Simulation summary

cubic Ge(100)/tetragonal CdZnTe2(001) [zincblende (100)] by r2SCAN+rVV10 -> separation work 0.92 J/m^2, closest atomic contact across the interface 2.38 angstrom, interface dipole 0.25 eV
monoclinic SrSiO3(11-1)/cubic ZnTe(110) by r2SCAN+rVV10 -> separation work 0.59 J/m^2, closest atomic contact across the interface 1.97 angstrom, interface dipole -1.01 eV